- ZrCoC (zirconium cobalt carbide) (space group #189), (101̄0)-oriented surface, 10.3 Å slab: HSE06 theoretical electronic band gap 0.00 eV
- Mn₂As (manganese arsenide), (110)-oriented film, approximately 8 Å thick, with Cu on the outermost Mn sites: optPBE-vdW net magnetic moment μ 0.59 Bohr magnetons per atom
- Ta-V-Sn compound Ta₂V₃Sn (space group #194): r2SCAN density of states within about 0.4 eV of the Fermi energy 1.090 states/eV per atom
- Cs₂Bi₂O₅ (cesium bismuth oxide) (space group #1): PBEsol (remark: doubtful: a reported test of magnetic order or of stability may not show what is said of it) average volume per atom 23.3 Å3/atom
- SnTiO₃ (tin titanium oxide), neutral point defect V_Ti in a sheet, 30-site supercell: PBEsol ionization potential 5.56 eV
- Rb-Ba-Hg-Bi compound RbBaHgBi (space group #216): PBEsol average volume per atom 37.1 Å3/atom
- Sr2CuGe2, (010) film, about 9 Å thick (on the ordered crystal's own axes), with Ba for the outermost Sr: PBEsol workfunction 2.74 eV
- W2Mo13 (space group P-1), neutral W vacancy, 30-atom cell: r2SCAN density of states within about 0.4 eV of the Fermi energy 0.607 states/eV per atom
- ZrCo₃B₂ (zirconium cobalt boride) (space group #191), point defect Ga_B, on 1 of 12 sublattice sites: PBEsol substitution energy 1.05 eV
- ScNbC₂ (scandium niobium carbide) (space group #194): r2SCAN average volume per atom 11.8 Å3/atom
- AgCuAl₂Te₄ (silver copper aluminum telluride) (space group #121), (100)-oriented surface, 15.2 Å slab: N12 (remark: doubtful: it includes the strain energy of another functional's geometry) specific surface energy 0.65 J m⁻²
- Cs2CaCl2I2 (space group I4/mmm), (100) surface, 10.8 Å film: r2SCAN+D4 specific surface energy 0.24 J m⁻²
- Ni₁₂Sn₃Sb (nickel tin antimonide) (space group #123), point defect Mn_Ni (site 2 of 5), dopant: Mn, 8.33%: AM05 density of states within about 0.4 eV of the Fermi energy 0.770 states/eV per atom, spin polarization ratio near the Fermi energy -3.30 %, M_tot per cell 2.622 μ_B, largest local spin magnetic moment μ_spin 2.838 μ_B
- RuPtP (space group F-43m), (110) surface, 7.8 Å film: rMGGAC workfunction 4.67 eV
- B2 TlLi (110), 12.1 Å slab: rev-vdW-DF2 theoretical electronic band gap 0.00 eV
- WP2 (space group C2/m), (100) surface, 11.1 Å film: r2SCAN workfunction 4.77 eV
- In₂PAs (space group #123): PET-OMAD-S (machine-learned potential) elastic constant C44 18.44 GPa, isotropic Poisson ratio (VRH) 0.302, polycrystalline longitudinal sound velocity 4.139 km s⁻¹, transverse elastic wave velocity in the polycrystal 2.205 km s⁻¹, Debye characteristic temperature from elastic data 263.8 K
- CoPt (space group R3m), (11-20) surface, 5.3 Å film: PBEsol specific surface energy 2.33 J m⁻²
- Ga₃PAs₂ (space group #36): PBEsol+D3(BJ) (remark: doubtful: it includes the strain energy of another functional's geometry) ΔHf -0.28 eV per atom
- La-Y-Ga compound La₄YGa₅ (space group #123), (101)-oriented surface, 10.8 Å slab: HSE06 theoretical electronic band gap 0.00 eV
- Hf3NbN4 (space group R-3m): PET-OMat-S (machine-learned potential) average volume per atom 11.5 Å3/atom
- Au-In-Sn compound Au₄InSn₂ (space group #55): PBEsol density of states within about 0.4 eV of the Fermi energy 0.350 states/eV per atom
- Sr2AlBiO6 (space group I4/m), neutral O vacancy (6-fold site), 30-atom cell: DD-r2SCANH theoretical HOMO-LUMO energy gap ΔEHL 1.645 eV
- Fe₂Y₂CSi₂ (space group #12), point defect Ga_Si, on 1 of 8 sublattice sites: SG4 density of states within about 0.4 eV of the Fermi energy 0.483 states/eV per atom